CoIrSi2 (space group P21) by PBE -> mean distance from the Ir site to its 13 nearest neighbours 2.664 Å
Ge2IrMo (space group #4) by r2SCAN -> mean distance from the Ir site to its 13 nearest neighbours 2.838 Å